compound & symmetry & method & remark & formation energy from the elements [eV/atom] \\
\hline
La2Zn3Hg3Si2 & C2 & r2SCAN+SOC & - & -0.46 \\
WNbGeC3 & P3m1 & PBEsol & - & 0.44 \\
CoInCu2Se4 & I-42m & HSE06 & - & -0.51 \\
BiMg2Na3O6 & C2/m & MACE-MPA-0 (machine-learned potential) & - & -1.95 \\
Lu2IClBr4 & P1 & rVV10 & - & -2.09 \\
SnSrTe2 & Cm & LDA & doubtful: it includes the strain energy of another functional's geometry & -0.97 \\
In4NAs3 & Cm & vdW-DF-C09 & - & -0.09 \\
Zn2BeSeTe2 & P3m1 & r2SCAN & - & -0.62 \\